Calculated properties

At the r2SCAN level, SrPb3Cu2O4F4 (space group Amm2) shows a DOS within ~0.4 eV of E_F of 0.174 states/eV per atom and an enthalpy of mixing ΔH_mix from the I4/mmm end members Sr2CuO2F2 and Pb2CuO2F2 of -2.871 meV/atom.
According to LDA, Zn substituting for Ni in LaNi2Al5 (space group Immm) (1 in 8) has a DOS within ~0.4 eV of E_F of 0.341 states/eV per atom.
At the PBEsol level, a Ca3MgIn4(110) slab (space group P4/mmm) (film 7.9 angstroms in thickness) (remark: doubtful: the cell's symmetry or starting geometry may have kept it from a lower structure) shows a DOS within ~0.2 eV of E_F of 0.605 states/eV per atom.
At the PBEsol+D3 level, a neutral As vacancy in Al4P3As (space group Amm2) (32-atom host supercell, chemical potentials taken from the elemental phases) (remark: doubtful: it includes the strain energy of another functional's geometry) shows a defect formation energy of 4.01 eV.
At the HSE06 level, a SrCu2In5(001) slab (space group C2/m) (film 8.1 angstroms in thickness) shows a calculated E_g of 0.00 eV.
According to vdW-DF-cx, a Rb4KI5(110) slab (space group I4/mmm) (film 14.5 angstroms in thickness) (remark: doubtful: it includes the strain energy of another functional's geometry) has a surface formation energy of 0.15 J/m^2.
At the HSE06 level, an Y5Bi4Se(100) slab (space group I4/m) (film 14.5 angstroms in thickness) shows a DOS within ~0.2 eV of E_F of 0.208 states/eV per atom.
According to vdW-DF, a CrMnAl2(110) slab (space group P4mm) (film 8.2 angstroms in thickness) (remark: doubtful: it includes the strain energy of another functional's geometry) has a surface formation energy of 1.66 J/m^2.
At the r2SCAN level, Ag substituting for Ni (4-fold site) in Y2RuNi3Si4 (space group P-4m2) (sublattice concentration 1/12) shows a substitution energy of 1.47 eV.
At the PBEsol level, Nb5WC3 (space group P3m1) shows a DOS within ~0.4 eV of E_F of 0.449 states/eV per atom.
At the r2SCAN level, Pt3NiAl4 (space group P4/mmm) shows a DOS within ~0.4 eV of E_F of 0.375 states/eV per atom.
According to r2SCAN, a neutral Cd vacancy (next to 4 Se) in Cd5Se4Te (space group I-4) (cell size N_atoms = 30) has an average outward displacement of the defect's nearest neighbors of -0.137 Å and a maximum host-atom displacement of 0.138 Å.
According to PBEsol, Tl4InI5 (space group Immm) (remark: doubtful) has a hole effective mass (harmonic mean over directions) of 0.375 m0.
According to r2SCAN, Ni5Ag3 (space group Fmmm) has a DOS within ~0.4 eV of E_F of 0.961 states/eV per atom, a spin polarization near E_F of -67.44 % and a max. atomic spin moment m_s of 0.660 Bohr magnetons.
At the r2SCAN level, HfZr2 (space group P-62m) shows a cell parameter a of 5.593 Å and a c-axis length of 5.121 Å.
According to optB86b-vdW, Br substituting for Te in PdTeI (space group P42/mmc) (sublattice concentration 1/8) has a DOS within ~0.4 eV of E_F of 0.483 states/eV per atom.
According to HSE06, the (010) surface of Sc2HfNiCu2Al3 (space group Amm2) (12.0 Å film) has a calculated E_g of 0.00 eV.
At the PBEsol+DMFT level, Si substituting for Ge in Mn3SnGe2 (space group P6/mmm) (1 in 12) shows a largest long-lived d-shell local moment in the paramagnetic state of 2.023 Bohr magnetons and a maximum instantaneous local moment of a d shell of 2.658 Bohr magnetons.
At the HSE06 level, Mg2RuGa3 (space group R-3m) shows a DOS within ~0.4 eV of E_F of 0.321 states/eV per atom.
At the HSE06 level, a (0001)-oriented film of Mn2Bi3 (around 9 angstroms thick, outermost manganese swapped out for chromium) shows a calculated E_g of 0.00 eV.
According to PET-OMAD-S (machine-learned potential), K4SrCd3Bi4 (space group I-42m) has a Voigt–Reuss–Hill shear modulus of 8.57 GPa, a polycrystalline Young's modulus (Hill) of 22.04 GPa, an ω_max(Γ) of the simulation cell of 148.0 cm-1, an enthalpy of mixing ΔH_mix from the P4/nmm end members KSrBi and KCdBi of 2.111 meV/atom, an isotropic Poisson ratio (VRH) of 0.287 and a polycrystalline longitudinal sound velocity of 2.273 km/s.
According to r²SCAN+D3(BJ), Ga substituting for Zn (site 3 of 4) in BeZn4Te5 (space group R3m) (sublattice concentration 1/16) (remark: doubtful: the moment doesn't fit the electron count, so bands are partly filled on this k-mesh) has a net spin magnetic moment per cell of 0.556 Bohr magnetons and a max. atomic spin moment m_s of 0.137 Bohr magnetons.
At the HSE06 level, a neutral Ga vacancy in BaAu3Ga2 (space group P6/mmm) (36-atom host supercell, chemical potentials taken from the elemental phases) (remark: doubtful: it includes the strain energy of another functional's geometry) shows a defect formation energy of 0.87 eV.
According to HSE06, a MnNi3Ga2(10-10) slab (space group P-3m1) (film 14.0 angstroms in thickness) has a net magnetic moment μ of 0.83 Bohr magnetons per atom.
According to PBEsol, a neutral Pt vacancy (next to 1 As, 7 Cu and 4 Pt) in Pt6Cu5As (space group Immm) (cell size N_atoms = 36) has a DOS within ~0.4 eV of E_F of 0.493 states/eV per atom.
At the HSE06 level, Ir substituting for Al in FeAl (space group Pm-3m) (sublattice concentration 1/16) shows a DOS within ~0.4 eV of E_F of 0.348 states/eV per atom, a spin polarization near E_F of -30.43 %, a net spin magnetic moment per cell of 38.19 Bohr magnetons and a max. atomic spin moment m_s of 2.648 Bohr magnetons.
According to LDA, a FePt5(110) slab (space group P4/mmm) (film 7.7 angstroms in thickness) has a work function φ of 5.66 eV.
According to r2SCAN, a CsRb2MgBr5(100) slab (space group Immm) (film 5.2 angstroms in thickness) has a valence band maximum below the vacuum level of 5.64 eV.
At the PBEsol level, a Ta8Cr(110) slab (space group I4/mmm) (film 6.9 angstroms in thickness) shows a surface formation energy of 2.62 J/m^2.
At the HSE06 level, Nb4WSe10 (space group Cm) shows a DOS within ~0.4 eV of E_F of 0.508 states/eV per atom.
At the vdW-DF2 level, a neutral In interstitial in In3Ga4AlAs8 (space group Cm) (32-atom cell, from the pure elements) (remark: doubtful: it includes the strain energy of another functional's geometry) shows a defect formation energy of 4.09 eV.
At the HSEsol level, a Pd2Au8Al(100) slab (space group C2/m) (film 20.7 angstroms in thickness) shows a DOS within ~0.2 eV of E_F of 0.301 states/eV per atom.